DD-RSH-CAM gives Sn substituting for S (SnS) in 1T-hafnium(IV) sulfide a distance from the Sn atom to its nearest neighbour, Hf (charge -1) of 2.90 Å, a displacement of the Sn atom from the lattice site (charge -1) of 0.60 Å, a distance from the Sn atom to its nearest neighbour, Hf (charge -2) of 2.83 Å and a displacement of the Sn atom from the lattice site (charge -2) of 0.57 Å.